Computed values

Calculations on holes in Ag3ZrF7 [Cm] with r2SCAN + spin-orbit coupling (remark: The holes are so heavy that they may hop rather than move in bands, which the calculation assumes) yield a Seebeck coefficient at 900 K (doping 1e+18 per cm³) of 868 μV/K, a Seebeck coefficient at 900 K (doping 1e+19 per cm³) of 670 μV/K, a Seebeck coefficient at 900 K (doping 1e+20 per cm³) of 472 μV/K and a Seebeck coefficient at 900 K (doping 1e+21 per cm³) of 272 μV/K.
Calculations on cubic TiFeCoAl [F-43m, no. 216] (T = 600 K) with DFT (r2SCAN) yield a frequency below which heat is carried in 100 nm grains (50%) of 201 cm-1 and a frequency below which heat is carried in 100 nm grains (90%) of 292 cm-1.